DFT results

α-Al2O3, Si-N pair (Si(Al)–N(O)), charge +1, spin 1/2, about C1 symmetry, nucleus: O with 4 Al at 1.85 to 2.02 Å, 2.69 Å from the atom with the most spin by PBEsol on HSE06 geometries -> a_iso(¹⁷O) -7.22 MHz, A_dip(¹⁷O) (A∥ = A_iso + 2A_dip) -7.18 MHz, ¹⁷O quadrupole coupling constant 2.24 MHz, spin density integrated over the atom's Voronoi cell 0.043 electrons
monoclinic HfO2 [P21/c], Zr on Hf's site next to interstitial H, charge 0, spin 1/2, about C1 symmetry, nucleus: O with 3 Hf at 2.13 to 2.26 Å and 1 Zr at 2.17 Å, 2.17 Å from the atom with the most spin by DFT-HSE06 (remark: this charge is never the stable one) -> a_iso(¹⁷O) 0.16 MHz, A_dip(¹⁷O) (A∥ = A_iso + 2A_dip) -6.88 MHz, spin density integrated over the atom's Voronoi cell 0.077 electrons, atomic p spin population ρp (PAW sphere) 0.018 electrons
zircon-type HfSiO4, Si-N pair (Si(Hf)–N(O)), charge 0, spin 1/2, about Cs symmetry, nucleus: O with 1 Si at 1.59 Å and 1 Hf at 1.99 Å, 2.83 Å from the atom with the most spin, mean of 2 alike by r2SCAN on HSE06 geometries (remark: in a test radical the isotropic part was over 25% off the all-electron value) -> a_iso(¹⁷O) -2.37 MHz, A_dip(¹⁷O) (A∥ = A_iso + 2A_dip) -1.90 MHz
rutile (TiO2), Ag atom occupying a Ti lattice site (Ag(Ti)), charge -2, spin 1/2, about C2h symmetry, nucleus: O with 2 Ti at 1.85 Å and 1 Ag at 2.12 Å, 2.12 Å from the atom with the most spin, mean of 2 alike by DFT-HSE06 -> a_iso(¹⁷O) -42.1 MHz, A_dip(¹⁷O) (A∥ = A_iso + 2A_dip) -7.29 MHz, ¹⁷O quadrupole coupling constant -2.62 MHz, EFG asymmetry parameter η 0.39, spin density integrated over the atom's Voronoi cell 0.045 electrons, spin-up minus spin-down s occupation in the atom's PAW sphere 0.005 electrons
zincite (ZnO), vacancy-Na pair (V(O)–Na(Zn)), charge 0, spin 1/2, about Cs symmetry, nucleus: O with 4 Zn at 1.93 to 2.01 Å, 4.6 Å from the atom with the most spin by PBEsol on HSE06 geometries (remark: this charge is never the stable one) -> a_iso(¹⁷O) -12.7 MHz, A_dip(¹⁷O) (A∥ = A_iso + 2A_dip) -3.55 MHz, ¹⁷O quadrupole coupling constant -1.02 MHz, spin density integrated over the atom's Voronoi cell 0.023 electrons
InGaZnO4 [P2/m], N on O's site next to a vacancy of In, Ga and Zn ordered in rows, charge -1, spin 1/2, on the In site with 6 O at a mean 2.19 Å and the O site with 1 Ga and 3 In at a mean 2.15 Å, about C1 symmetry, nucleus: O with 1 N at 1.35 Å, 1 Zn at 2.10 Å and 1 In at 2.31 Å, part of the defect, 1.35 Å from the atom with the most spin by r2SCAN on HSE06 geometries (remark: this charge is never the stable one; in a test radical the isotropic part was over 25% off the all-electron value) -> a_iso(¹⁷O) -47.0 MHz, A_dip(¹⁷O) (A∥ = A_iso + 2A_dip) -44.5 MHz
rock-salt MgO, N-F pair (N(O)–F(O)), charge +1, spin 1/2, about C2 symmetry, nucleus: O with 6 Mg at 2.09 to 2.11 Å, 3.02 Å from the atom with the most spin, mean of 2 alike by DD-PBE0 on HSE06 geometries -> a_iso(¹⁷O) -0.82 MHz, A_dip(¹⁷O) (A∥ = A_iso + 2A_dip) -1.36 MHz, spin density integrated over the atom's Voronoi cell 0.006 electrons
cubic Y2O3, Bi atom occupying an Y lattice site (Bi(Y)), charge -1, spin 1/2, on the Y site with 6 O at a mean 2.28 Å, about C3 symmetry, nucleus: O with 3 Y at 2.20 to 2.30 Å and 1 Bi at 2.37 Å, 2.37 Å from the atom with the most spin, mean of 3 alike by r2SCAN on HSE06 geometries (remark: this charge is never the stable one; in a test radical the isotropic part was over 25% off the all-electron value) -> a_iso(¹⁷O) -24.9 MHz, A_dip(¹⁷O) (A∥ = A_iso + 2A_dip) -7.09 MHz
cubic In2O3, Rh atom occupying an In lattice site (Rh(In)), charge +1, spin 1/2, on the In site with 6 O at a mean 2.18 Å, about Ci symmetry, nucleus: O with 4 In at 2.11 to 2.24 Å, 4.06 Å from the atom with the most spin, mean of 2 alike by PBEsol on HSE06 geometries -> a_iso(¹⁷O) -4.67 MHz, A_dip(¹⁷O) (A∥ = A_iso + 2A_dip) -4.11 MHz, ¹⁷O quadrupole coupling constant -1.85 MHz, spin density integrated over the atom's Voronoi cell 0.025 electrons
alpha-quartz SiO2 [P3221], Zr on Si's site next to interstitial Cu, charge +2, spin 1/2, about C1 symmetry, nucleus: O with 1 Si at 1.66 Å, 1 Cu at 1.88 Å and 1 Zr at 2.06 Å, 1.88 Å from the atom with the most spin by PBEsol on HSE06 geometries -> a_iso(¹⁷O) -24.5 MHz, A_dip(¹⁷O) (A∥ = A_iso + 2A_dip) -16.8 MHz, ¹⁷O quadrupole coupling constant 4.52 MHz, spin density integrated over the atom's Voronoi cell 0.098 electrons
HfZrO4 [Pc], F-Al pair (F(O)–Al(Hf)), polar orthorhombic phase, Hf and Zr in alternate (001) planes, charge +1, spin 1/2, on the O site with 2 Hf and 1 Zr at a mean 2.11 Å, about C1 symmetry, nucleus: O with 1 Al at 1.96 Å, 1 Zr at 2.43 Å and 1 Hf at 2.46 Å, with the most spin by r2SCAN on HSE06 geometries (remark: a lower, rearranged state exists; in a test radical the isotropic part was over 25% off the all-electron value) -> a_iso(¹⁷O) -104 MHz, A_dip(¹⁷O) (A∥ = A_iso + 2A_dip) -123 MHz
sinoite (Si2N2O), F-F pair (F(O)–F(O)), charge -1, spin 1/2, about Cs symmetry, nucleus: O with 2 Si at 1.63 to 1.64 Å, 3.86 Å from the atom with the most spin, mean of 2 alike by DFT-HSE06 (remark: this charge is never the stable one) -> a_iso(¹⁷O) -4.54 MHz, A_dip(¹⁷O) (A∥ = A_iso + 2A_dip) -0.26 MHz, ¹⁷O quadrupole coupling constant -5.59 MHz, EFG asymmetry parameter η 0.07, spin density integrated over the atom's Voronoi cell 0.002 electrons, atomic p spin population ρp (PAW sphere) 0.001 electrons
baddeleyite (ZrO2), Si-Al pair (Si(Zr)–Al(Zr)), charge 0, spin 1/2, about C1 symmetry, nucleus: O with 4 Zr at 2.14 to 2.36 Å, 2.51 Å from the atom with the most spin by DD-PBE0 on HSE06 geometries (remark: a lower, rearranged state exists) -> a_iso(¹⁷O) -12.5 MHz, A_dip(¹⁷O) (A∥ = A_iso + 2A_dip) -6.50 MHz, ¹⁷O quadrupole coupling constant -0.84 MHz, spin density integrated over the atom's Voronoi cell 0.037 electrons
β-Ga2O3 [C2/m], K atom occupying a Ga lattice site (K(Ga)), charge +2, spin 2, on the Ga site with 4 O at a mean 1.84 Å, about C1 symmetry, nucleus: O with 3 Ga at 1.86 to 2.01 Å, 5.29 Å from the atom with the most spin by DFT-HSE06 (remark: a lower, rearranged state exists; the ground state is unsure) -> a_iso(¹⁷O) -12.1 MHz, A_dip(¹⁷O) (A∥ = A_iso + 2A_dip) -15.0 MHz, ¹⁷O quadrupole coupling constant 3.03 MHz, EFG asymmetry parameter η 0.69, spin density integrated over the atom's Voronoi cell 0.359 electrons, spin-up minus spin-down s occupation in the atom's PAW sphere 0.009 electrons
hexagonal La2O3 [P-3m1], Co on La's site, charge -2, spin 1, about C1 symmetry, nucleus: O with 1 Co at 2.29 Å and 5 La at 2.54 to 2.84 Å, 2.29 Å from the atom with the most spin by DD-PBE0 on HSE06 geometries -> a_iso(¹⁷O) -12.4 MHz, A_dip(¹⁷O) (A∥ = A_iso + 2A_dip) -3.25 MHz, ¹⁷O quadrupole coupling constant -0.78 MHz, spin density integrated over the atom's Voronoi cell 0.028 electrons
rutile SnO2 [P42/mnm], N-F pair (N(O)–F(O)), charge +1, spin 1/2, about C2v symmetry, nucleus: O with 3 Sn at 2.05 to 2.07 Å, 3.43 Å from the atom with the most spin, mean of 2 alike by r2SCAN on HSE06 geometries (remark: in a test radical the isotropic part was over 25% off the all-electron value) -> a_iso(¹⁷O) 0.20 MHz, A_dip(¹⁷O) (A∥ = A_iso + 2A_dip) -0.90 MHz